## Sc₇O₂N₅ (P1̄)
r2SCAN results
bulk modulus: 207 GPa

## Cs3In13As10 (R3m)
r2SCAN+rVV10 results
bulk modulus: 46 GPa

## CdIn (I4₁md)
PBEsol results
bulk modulus: 45 GPa

## KNaCuAsS₄ (I4̄)
r2SCAN+rVV10 results
bulk modulus: 38 GPa

## AlW₂O₆ (P4₂/mnm)
r2SCAN results
bulk modulus: 286 GPa

## ordered Mg₀.₅Zn₀.₅Te (P3m1)
r2SCAN+rVV10 results
bulk modulus: 44 GPa

## Ni2FeS3 (P63/mcm)
r2SCAN results
bulk modulus: 103 GPa

## NiMoO₄ (Cmcm)
r2SCAN+U results
bulk modulus: 75 GPa

## Heusler Cu2HfAl (Fm-3m)
PBEsol results
bulk modulus: 149 GPa

## SrSi₂ (P6₃/mmc)
r2SCAN results
bulk modulus: 60 GPa
experimental value: SrSi2 (SrSi2 type, P4332): bulk modulus 50.3 GPa

## KCuO₂ (Pmmm)
r2SCAN+U results
bulk modulus: 63 GPa

## Sn(SO₄)₂ (P3̄)
r2SCAN+rVV10 results
bulk modulus: 37 GPa

## Mg₂ReNi₆H₉ (P3̄1m)
r2SCAN results
bulk modulus: 157 GPa

## PtTe₄ (C2/m)
r2SCAN+rVV10 results
bulk modulus: 69 GPa

## Zn₂HfSe₄ (I4̄)
r2SCAN+rVV10 results
bulk modulus: 38 GPa

## Ni₁₃O₁₄ (R3̄)
r2SCAN results
bulk modulus: 205 GPa